Computed values

Within DFT-r2SCAN, tetragonal Ti4CrN4 (I4/m) is found to have a second-order elastic constant C13 of 104.0 GPa, a second-order elastic constant C33 of 508.2 GPa, a second-order elastic constant C44 of 138.2 GPa, a ν (Hill average) of 0.212, a longitudinal sound speed in the polycrystalline material of 8.810 km/s and a polycrystalline transverse sound velocity of 5.328 km/s.
Ca5Cd4Al (P4/mmm) was studied in DFT-PBEsol, where its second-order elastic constant C44 equals 35.19 GPa, its ν (Hill average) equals 0.238, its longitudinal sound speed in the polycrystalline material equals 3.975 km/s, its polycrystalline transverse sound velocity equals 2.330 km/s and its θ_D from elastic constants equals 258.3 K.
Within DFT (LDA), tetragonal RbCuMnTe2 (I-4m2) is found to have a magnetic moment of 1.0 μB per atom.
Within DFT-PBEsol, triclinic ordered HgTe0.5S0.5 (P1) (+3.6% axial strain along [100] at fixed cross-section) is found to have a calculated minimum direct band gap of 0.830 eV.